Computed values

At the r2SCAN+rVV10 level, amorphous aluminum boron silicon calcium oxide (Al0.62B0.2Si0.11Ca0.07O1.52) (remark: a learned potential made the glass) shows a cv (harmonic, 100 K) of 0.256 J g⁻¹ K⁻¹, a cv (harmonic, 150 K) of 0.424 J g⁻¹ K⁻¹, a cv (harmonic, 200 K) of 0.570 J g⁻¹ K⁻¹, a cv (harmonic, 250 K) of 0.691 J g⁻¹ K⁻¹, a cv (harmonic, 300 K) of 0.790 J g⁻¹ K⁻¹ and a cv (harmonic, 400 K) of 0.934 J g⁻¹ K⁻¹.
According to HSE, phosphorus on the nitrogen site (P_N) in amorphous SiN1.333 (remark: this method failed its lab check in oxides; a learned potential made the glass; the carrier often lies away from the defect) has a σ[ε(0/-1)] over sites, level referenced to the VBM of 0.26 eV.